Task: estimate the HSE06 on r2SCAN geometries result for an O atom (neighbours Ga at 1.84 Å (which has 4 O), In at 2.23 Å (4 O), Zn at 2.35 Å (5 O), In at 2.40 Å (6 O); 5.22 Å from the defect) at an O vacancy holding one H (charge 0; as H on metal; the missing O was bonded to 3 In; nearest metals In at 2.0 Å, In at 2.2 Å, In at 2.3 Å, Zn at 3.1 Å and In at 3.1 Å) in amorphous InGaZnO4 (remark: a learned potential made the glass; the structure isn't a minimum in HSE06; it may ionize in a larger cell; this form is never the stable one in HSE06).
Answer: local s spin magnetization inside the PAW sphere 0.005 electrons and p component of the local spin magnetization in the PAW sphere 0.036 electrons

Q: What does HSE06 on r2SCAN geometries give for an H atom (neighbours In at 1.81 Å (which has 4 O), In at 2.02 Å (3 O); nearest O at 2.45 and 2.69 Å) at an O vacancy with one H 2.7 Å away (charge 0; as H on metal; the missing O was bonded to 3 In; the metals nearest to the vacant site are In at 1.7 Å, Zn at 2.4 Å, In at 2.5 Å, Zn at 2.5 Å and Zn at 3.2 Å) in a-InZnO (In:Zn = 2:1) (remark: a learned potential made the glass; the structure isn't a minimum in HSE06; it may ionize in a larger cell; this form is never the stable one in HSE06)?
A: The local s spin magnetization inside the PAW sphere is 0.046 electrons.